Simulation summary

Q: What does r2SCAN give for Cu3RuLa2 [R-3m]?
A: The bulk resistivity × MFP, c direction is 18.40 10⁻¹⁶ Ω m².

Q: What does r2SCAN give for NiNbGe [P4/nmm]?
A: The bulk resistivity × MFP, c direction is 7.490 10⁻¹⁶ Ω m².

Task: estimate the r2SCAN result for BaRhNiGa2 [I-4m2].
Answer: bulk resistivity × MFP, c direction 14.86 10⁻¹⁶ Ω m²

Q: What does r2SCAN give for AgPd3Ti2 [P4mm]?
A: The bulk resistivity × MFP, c direction is 30.22 10⁻¹⁶ Ω m².

Q: What does r2SCAN give for Ni2PdRuSi2 [P4mm]?
A: The bulk resistivity × MFP, c direction is 21.35 10⁻¹⁶ Ω m².

Q: What does r2SCAN give for Ag5W [R32] (remark: doubtful: the cells may be in different spin or electronic states, so their differences needn't come from the stated change)?
A: The bulk resistivity × MFP, c direction is 10.37 10⁻¹⁶ Ω m².

Task: estimate the PBEsol result for Hf2Cu [P4/mmm].
Answer: bulk resistivity × MFP, c direction 17.45 10⁻¹⁶ Ω m²

Task: estimate the PBEsol result for HfNi2P2 [P-3m1] (on the lattice of TaNi2P2).
Answer: bulk resistivity × MFP, c direction 7.258 10⁻¹⁶ Ω m²

Task: estimate the r2SCAN result for ZrTiPd [P4/mmm].
Answer: bulk resistivity × MFP, c direction 19.89 10⁻¹⁶ Ω m²

Q: What does r2SCAN give for MoInZn2 [P4/mmm]?
A: The bulk resistivity × MFP, c direction is 12.07 10⁻¹⁶ Ω m².

Q: What does SOGGA give for Si2Al [P4/mmm] (same cell size and shape as Ga2Al)?
A: The bulk resistivity × MFP, c direction is 4.790 10⁻¹⁶ Ω m².

Q: What does r2SCAN give for PtAl4 [R-3m]?
A: The bulk resistivity × MFP, c direction is 7.492 10⁻¹⁶ Ω m².

Q: What does PBEsol give for Zn2Mg2La [I4/mmm] (same cell size and shape as SrMg2Zn2)?
A: The bulk resistivity × MFP, c direction is 14.70 10⁻¹⁶ Ω m².

Task: estimate the PBEsol result for Al5Ga [P-3m1].
Answer: bulk resistivity × MFP, c direction 5.343 10⁻¹⁶ Ω m²

Q: What does r2SCAN give for InAu2PdSb2 [P-4m2]?
A: The bulk resistivity × MFP, c direction is 19.58 10⁻¹⁶ Ω m².

Q: What does r2SCAN give for Cu5Pt [P-62m]?
A: The bulk resistivity × MFP, c direction is 9.516 10⁻¹⁶ Ω m².

Task: estimate the r2SCAN result for MgCa4Sr [P4/mmm].
Answer: bulk resistivity × MFP, c direction 17.82 10⁻¹⁶ Ω m²

Task: estimate the PBEsol result for Co2LaB2 [I4/mmm] ((001) plane strained biaxially by -3%, remaining dimensions unchanged).
Answer: bulk resistivity × MFP, c direction 9.528 10⁻¹⁶ Ω m², elastic strain energy 30.89 meV atom⁻¹ and avg. in-plane stress (+ = tension) -13.50 GPa

Q: What does PBEsol give for MgScSi2 [P4/mmm] (on the lattice of MgScGe2)?
A: The bulk resistivity × MFP, c direction is 11.40 10⁻¹⁶ Ω m².

Q: What does PBEsol give for Ge2Sn [P4/nmm] (same cell size and shape as Ni2Sn)?
A: The bulk resistivity × MFP, c direction is 6.419 10⁻¹⁶ Ω m².

Q: What does r2SCAN give for Cu3SrSi2 [P6/mmm] (same cell size and shape as SrPt3Si2)?
A: The bulk resistivity × MFP, c direction is 8.802 10⁻¹⁶ Ω m².

Q: What does r2SCAN give for zirconium nitride [P-62m]?
A: The bulk resistivity × MFP, c direction is 7.285 10⁻¹⁶ Ω m².

Q: What does PBEsol give for SnRhSr [P4/nmm]?
A: The bulk resistivity × MFP, c direction is 21.66 10⁻¹⁶ Ω m², the Poisson's ratio (Hill) is 0.270, the polycrystalline longitudinal sound velocity is 3.637 km/s, the speed of sound (shear waves, polycrystal) is 2.041 km/s and the elastic-constant Debye temperature T_D is 231.3 K.

Task: estimate the PBEsol result for SnCu5 [R32] (same cell size and shape as Cu5Ge).
Answer: bulk resistivity × MFP, c direction 11.17 10⁻¹⁶ Ω m²

Task: estimate the r2SCAN result for RuY2Ca [P4/mmm].
Answer: bulk resistivity × MFP, c direction 16.12 10⁻¹⁶ Ω m²

Task: estimate the PBEsol result for Ba2Cd3Ag [R-3m] (on the lattice of Ba2Mg3Ag).
Answer: bulk resistivity × MFP, c direction 15.71 10⁻¹⁶ Ω m²

Task: estimate the r2SCAN result for SnAlZr4 [I422].
Answer: bulk resistivity × MFP, c direction 17.58 10⁻¹⁶ Ω m²

Q: What does AM05 give for rock-salt TiC [Fm-3m] (-1.5% uniaxial strain along [001])?
A: The bulk resistivity × MFP, c direction is 24.30 10⁻¹⁶ Ω m², the elastic strain energy is 3.682 meV atom⁻¹ and the tension-positive uniaxial stress is -8.196 GPa.

Q: What does r2SCAN give for GaCuSr2 [R3m]?
A: The bulk resistivity × MFP, c direction is 29.23 10⁻¹⁶ Ω m².

Task: estimate the PBEsol result for CaCu2GaSi [I4mm] (on the lattice of CaRh2GaSi).
Answer: bulk resistivity × MFP, c direction 9.354 10⁻¹⁶ Ω m²

Task: estimate the PBEsol result for BaCuZn3 [I4mm] (on the lattice of BaPtZn3).
Answer: bulk resistivity × MFP, c direction 17.71 10⁻¹⁶ Ω m²

Task: estimate the r2SCAN result for AgMgBaGe2 [I-4m2].
Answer: bulk resistivity × MFP, c direction 24.79 10⁻¹⁶ Ω m²